DFT-r2SCAN predicts that a Zn atom (bonded to 4 O; 2.50 Å from the defect) at interstitial H (charge +1; as a hydroxyl; nearest metals Ga at 2.5 Å, Zn at 2.5 Å, Zn at 2.5 Å, Zn at 2.6 Å and Zn at 2.9 Å) in a-InGaZnO (In:Ga:Zn = 1:1:4) (remark: not checked against measurements; a learned potential made the glass; without the cell's charged background, about 0.2 eV higher per unit of positive charge; with the core hole its sign may differ) has an initial-state contribution to the Zn 1s binding energy shift from the average over Zn atoms in the defect-free film of 0.01 eV and an initial-state Zn 1s core-level shift (CLS) from the same atom's binding energy in the pristine structure of 0.51 eV. r2SCAN+rVV10 predicts that Hf0.5Zr0.5O2 (Pca2₁) doped with Ge at 18.8% of the cation sublattice (σ = 0, single SQS configuration, Hf13Zr13Ge6O64) (remark: the polar phase is strongly distorted) has an average effective coordination number of Ge of 5.2, a mean bond length around Ge of 1.889 angstrom, an average effective coordination number of Hf of 6.0, a mean bond length around Hf of 2.095 angstrom, an average effective coordination number of Zr of 6.3 and a mean bond length around Zr of 2.124 angstrom. ωB97M-V/SMD//B3LYP-D4 with no outer waters gives the aqueous conversion of [WO2(C6H4O2)(OH)(H2O)]⁻ (distorted octahedral, singlet, ligand bound by 2 phenolic O) to [WO2(C6H4O2)(OH)]⁻ (trigonal bipyramidal, singlet, ligand bound by 2 phenolic O) (balanced by liquid water; ligand, in any protonation state: catecholate) (remark: not checked against measurements) a ΔG°(25 °C) of -2.8 kJ mol⁻¹. HSE06 ΔSCF on r2SCAN+rVV10 geometries gives a C atom (in CH3; bonded to 3 H, and to Si of the surface; one of 2 alike) of reacted AlMe2Cl (split into Al (on N), 2 × CH3 (on Si) and Cl (on Si)) on bare β-Si3N4(0001) (coverage 0.67 per nm²) (remark: its lab check passed, but had no case like this; the surface is metastable, as it has a lower form; other products may be lower) a C 1s binding energy (referenced to the vacuum level of the adsorbate-free surface, calibrated to one measured line) of 289.39 eV.